- rhombohedral Mg$_2$SSe [No. 166], +1% biaxial strain in the (0001) plane: evGW0@r2SCAN theoretical smallest valence-to-conduction band gap at the same k-point 4.429 eV